* N at a Σ = 13 (510)[001] symmetric tilt GB in face-centred cubic Cu, energetically preferred interstitial position, 0.98 nm² of boundary area per solute atom: r2SCAN meta-GGA (remark: this method missed its lab check) segregation energy from an interstitial site in bulk Cu (negative if bound) -1.08 eV